PBEsol ΔSCF on r2SCAN geometries predicts that a Ru_Ga center in cubic GaAs (charge +1, atom: As with 1 Ru at 2.37 Å and 3 Ga at 2.50 Å, 2.4 Å from the defect) (remark: such values missed their lab check; one k-point can split like atoms by about 0.3 eV) has an As 3d XPS chemical shift relative to the defect-free host of 0.26 eV.